Calculated properties

1. Ru2Ag (I4/mcm, #140): DFT (PBEsol) product of resistivity and electron mean free path along the c direction 11.40 10⁻¹⁶ Ω m²
2. SnScLa2N (P4/mmm, #123), at the lattice parameters of La2YSnN: DFT (PBEsol) product of resistivity and electron mean free path along the c direction 13.47 10⁻¹⁶ Ω m²
3. AgYLaCa (P4mm, #99): r2SCAN meta-GGA product of resistivity and electron mean free path along the c direction 136.7 10⁻¹⁶ Ω m²
4. SnZnAg (P63mc, #186): DFT (PBEsol) product of resistivity and electron mean free path along the c direction 12.59 10⁻¹⁶ Ω m²
5. InSb (I41/amd, #141): r2SCAN meta-GGA product of resistivity and electron mean free path along the c direction 8.224 10⁻¹⁶ Ω m²
6. PdMoHf4 (P4/mmm, #123), at the lattice parameters of Ti4MoPd: DFT (PBEsol) product of resistivity and electron mean free path along the c direction 11.35 10⁻¹⁶ Ω m²
7. Co2HfB2 (I4/mmm, #139): r2SCAN meta-GGA product of resistivity and electron mean free path along the c direction 6.111 10⁻¹⁶ Ω m²
8. Si2Al (P4/mmm, #123), at the lattice parameters of Ga2Al: SOGGA product of resistivity and electron mean free path along the c direction 4.790 10⁻¹⁶ Ω m²
9. Zn3LaCd2 (P6/mmm, #191): r2SCAN meta-GGA product of resistivity and electron mean free path along the c direction 15.21 10⁻¹⁶ Ω m²
10. Ga2ZnAuBa (I-4m2, #119): r2SCAN meta-GGA product of resistivity and electron mean free path along the c direction 18.14 10⁻¹⁶ Ω m²
11. AuZr2 (I4/mcm, #140): DFT (PBEsol) product of resistivity and electron mean free path along the c direction 7.960 10⁻¹⁶ Ω m²
12. NbNiGe (P4/nmm): r2SCAN meta-GGA product of resistivity and electron mean free path along the c direction 7.490 10⁻¹⁶ Ω m²
13. Y2CaSbN (P4/mmm, #123): r2SCAN meta-GGA product of resistivity and electron mean free path along the c direction 13.46 10⁻¹⁶ Ω m²
14. BaGeSb (P-6m2, #187), at the lattice parameters of BaGeAs: r2SCAN meta-GGA product of resistivity and electron mean free path along the c direction 31.73 10⁻¹⁶ Ω m²
15. TiBC (P63/mmc, #194): r²SCAN+D3(BJ)-ATM product of resistivity and electron mean free path along the c direction 5.812 10⁻¹⁶ Ω m²
16. Ru2LaAsP (I4mm, #107): r2SCAN meta-GGA product of resistivity and electron mean free path along the c direction 9.248 10⁻¹⁶ Ω m²